Computed values

r2SCAN+SOC gives ScInSi2 (P-3m1, #164) a formation energy from the elements of -0.20 eV per atom. EAM (force field) gives FeCo4Pd (P6/mmm, #191) a shear modulus (VRH average) of 49.62 GPa, a Hill-averaged Young's modulus of 135.9 GPa, an elastic constant C11 of 281.4 GPa, an elastic constant C12 of 150.7 GPa, an elastic constant C13 of 92.68 GPa and an elastic constant C33 of 327.8 GPa.